{"formula": "ZrMo2O8", "sg": "C2/c", "xc": "r2SCAN", "shear elastic modulus [GPa]": 46, "E [GPa]": 120}
{"formula": "Sr₅Fe₃F₁₉", "sg": "No. 9", "xc": "r²SCAN+U", "shear elastic modulus [GPa]": 25, "E [GPa]": 66}
{"formula": "alpha-PbO2-type CaCl₂", "xc": "r2SCAN", "shear elastic modulus [GPa]": 12, "E [GPa]": 32}
{"formula": "CaMgMnN₂", "sg": "No. 156", "xc": "r2SCAN", "shear elastic modulus [GPa]": 75, "E [GPa]": 184}
{"formula": "YMg₂Pt", "sg": "No. 63", "xc": "r2SCAN", "shear elastic modulus [GPa]": 32, "E [GPa]": 84}
{"formula": "SrIn₂Ge₂As₂", "sg": "No. 166", "xc": "r²SCAN+rVV10", "shear elastic modulus [GPa]": 38, "E [GPa]": 93}
{"formula": "ordered Cs₀.₅Na₀.₅Au", "sg": "No. 166", "xc": "r²SCAN+rVV10", "shear elastic modulus [GPa]": 10.3, "E [GPa]": 26.8}
{"formula": "BiAuO₂", "sg": "No. 12", "xc": "r2SCAN", "shear elastic modulus [GPa]": 18, "E [GPa]": 47}